DFT results

Sr2Au4InSn3 (C222, No. 21), point defect Pt_Au (site 2 of 3), substituted fraction x = 1/12 / r2SCAN / near-Fermi-level density of states (DOS, window half-width ≈ 0.4 eV) 0.401 states/eV per atom
TiTaNbCo9 (P4mm, No. 99) / r2SCAN / near-Fermi-level density of states (DOS, window half-width ≈ 0.4 eV) 0.933 states/eV per atom
In3N2As (Cm, No. 8), neutral point defect V_As (site 1 of 2), supercell size: 36 atoms / rMS-RPBEl / near-Fermi-level density of states (DOS, window half-width ≈ 0.4 eV) 0.115 states/eV per atom
TiMo2Si2C5 (P3m1, No. 156) / PBEsol / near-Fermi-level density of states (DOS, window half-width ≈ 0.4 eV) 0.509 states/eV per atom